| compound | space group | system | method | result |
|---|---|---|---|---|
| Al3SbAs2 | P3m1 | shear strain of +2.25% between the [11-20] and [1-100] directions | GGA-PBEsol | energy relative to the unstrained cell 1.504 meV/atom; shear stress 0.859 GPa |
| TaWTi6C8 | P2/m | -2.25% [010] uniaxial strain, lateral dimensions fixed | MACE-MPA-0 (machine-learned potential) | energy relative to the unstrained cell 9.808 meV/atom; uniaxial stress, positive in tension -13.93 GPa |